Computed values

- Li2CuSi2 (space group I41/amd, tetragonal): r²SCAN with the coupling to phonons Sommerfeld coefficient γ in r2SCAN 3.35 mJ/(mol K²)